Within r²SCAN+rVV10, TlAgCdTe3 [Cm, No. 8] is found to have a D_calc of 6.46 g/cm³, an energy relative to competing phases of 58 meV per atom and a cohesive energy Ec of 2.63 eV/atom.
Within DFT-r2SCAN, Li3Ag [Fm-3m, No. 225] is found to have a D_calc of 3.20 g/cm³, an energy relative to competing phases of -1 meV per atom, a cohesive energy Ec of 2.01 eV/atom and an electronic DOS g(EF) of 0.34 per eV per atom.
Within DFT-r2SCAN, Cu2InBSe4 [I-4] is found to have a D_calc of 5.74 g/cm³, an energy relative to competing phases of 51 meV per atom and a cohesive energy Ec of 3.66 eV/atom.
Within r²SCAN+rVV10, 2H-LiNbS2 [P63/mmc, No. 194] is found to have a D_calc of 4.34 g/cm³, an energy relative to competing phases of -66 meV per atom and a cohesive energy Ec of 5.16 eV/atom.
Within DFT-r2SCAN, Ca3Al2O6 [I4/mmm, No. 139] is found to have a D_calc of 3.56 g/cm³, an energy relative to competing phases of 42 meV per atom and a cohesive energy Ec of 6.02 eV/atom. Experimentally, Ca3Al2O6 (β, Pa-3) has a density of 3.04 g/cm³.
Within r²SCAN+D4, AuGeTe [Pbcn, No. 60] is found to have a D_calc of 8.38 g/cm³ and an energy relative to competing phases of -40 meV per atom.
Hg12Be3OSe15 [P1, No. 1] (spin-restricted) was studied in r²SCAN+rVV10, where its D_calc equals 7.65 g/cm³ and its cohesive energy Ec equals 2.44 eV/atom.
Zn2GaO2N [Cmc21] was studied in DFT-r2SCAN, where its D_calc equals 5.83 g/cm³, its energy relative to competing phases equals 18 meV per atom and its cohesive energy Ec equals 4.01 eV/atom.
Within DFT-r2SCAN, Ni2Co3O8 [Imm2, No. 44] is found to have a D_calc of 5.54 g/cm³, an energy relative to competing phases of 16 meV per atom and a cohesive energy Ec of 4.72 eV/atom.
B1 BaS was studied in r²SCAN+rVV10, where its D_calc equals 4.31 g/cm³, its energy relative to competing phases equals -327 meV per atom and its cohesive energy Ec equals 5.10 eV/atom. Measurements on BaS (Fm-3m) find a density of 4.3 g/cm³ (cubic, 293 K) and a cohesive energy of 918 kJ/mol (heats of formation).
Ba8PbW16O51(TeO3)7 [Cm] was studied in DFT-r2SCAN, where its D_calc equals 6.72 g/cm³, its energy relative to competing phases equals 20 meV per atom and its cohesive energy Ec equals 5.81 eV/atom.
Within DFT-r2SCAN, InGa7As8 [F-43m, No. 216] is found to have a D_calc of 5.32 g/cm³, an energy relative to competing phases of 14 meV per atom and a cohesive energy Ec of 3.26 eV/atom.
Lu2Se [P63/mmc, No. 194] (spin-restricted) was studied in DFT-r2SCAN, where its D_calc equals 9.24 g/cm³, its cohesive energy Ec equals 4.86 eV/atom and its electronic DOS g(EF) equals 1.706 per eV per atom.
Within r²SCAN+U, wurtzite ZnO [P63mc] is found to have a D_calc of 5.72 g/cm³ and an energy relative to competing phases of -971 meV per atom. In the lab, it shows a density of 5.66 g/cm³ (zincite, 293 K).
Within r²SCAN+U, Ga8V7SbO24 [C2/m] is found to have a D_calc of 5.58 g/cm³, an energy relative to competing phases of 86 meV per atom and an electronic DOS g(EF) of 0.07 per eV per atom.
Ca2(Se2O5)(SeO3) [P-1, No. 2] was studied in DFT-r2SCAN, where its D_calc equals 3.78 g/cm³, its energy relative to competing phases equals -9 meV per atom and its cohesive energy Ec equals 4.40 eV/atom.
KGeON [Pca21] was studied in r²SCAN+rVV10, where its D_calc equals 3.93 g/cm³, its energy relative to competing phases equals -66 meV per atom and its cohesive energy Ec equals 4.38 eV/atom.
Cd4TeS3 [P-43m, No. 215] was studied in r²SCAN+rVV10, where its D_calc equals 5.14 g/cm³, its energy relative to competing phases equals 33 meV per atom and its cohesive energy Ec equals 2.80 eV/atom.
Within DFT-r2SCAN, TiIrGe [Ima2, No. 46] is found to have a D_calc of 11.47 g/cm³, an energy relative to competing phases of 7 meV per atom, a cohesive energy Ec of 6.00 eV/atom and an electronic DOS g(EF) of 0.67 per eV per atom.
Ba2GeP2 [P21/c, No. 14] was studied in DFT-r2SCAN, where its D_calc equals 4.53 g/cm³, its energy relative to competing phases equals -26 meV per atom and its cohesive energy Ec equals 4.00 eV/atom.
Ni6InTe2 [I4mm, No. 107] was studied in DFT-r2SCAN, where its D_calc equals 8.81 g/cm³, its energy relative to competing phases equals 38 meV per atom, its cohesive energy Ec equals 3.99 eV/atom and its electronic DOS g(EF) equals 0.53 per eV per atom.
Within DFT-r2SCAN, TiVO4 [C2/m, No. 12] is found to have a D_calc of 4.40 g/cm³, an energy relative to competing phases of 39 meV per atom and a cohesive energy Ec of 6.40 eV/atom.
Mn3Pd7 [C2/m] was studied in DFT-r2SCAN, where its D_calc equals 10.15 g/cm³, its energy relative to competing phases equals 8 meV per atom, its cohesive energy Ec equals 4.25 eV/atom and its electronic DOS g(EF) equals 0.52 per eV per atom.
Rb2Tl2V2O7 [P-3m1, No. 164] was studied in r²SCAN+U, where its D_calc equals 5.35 g/cm³ and its energy relative to competing phases equals 103 meV per atom.